Calculated properties

## Si dangling bond with one Ge, one O and one Si neighbour near the interface of HfO2/SiO2 on (001)-oriented Si0.5Ge0.5 strained to Si, 0.4 Å into the Si0.5Ge0.5 from interface 4, the lower (001) face of Si0.5Ge0.5 against SiO2, total charge +1, reaction: Si-H + H in a bond of the channel → bare Si + H2
HISS results
remark: one path at one site in one model; the same calculation in HSE06 missed its lab check
initial state energy (EIS) with respect to the isolated neutral DB, gaseous H2 and a hole at the Si0.5Ge0.5 valence band edge: -0.46 eV
ETS relative to isolated DB⁰ + H2(g) + h⁺ at the Si0.5Ge0.5 VBM: 0.91 eV
energy of the final state with respect to the bare neutral dangling bond, a free H2 molecule and a hole at the Si0.5Ge0.5 valence band maximum: -0.05 eV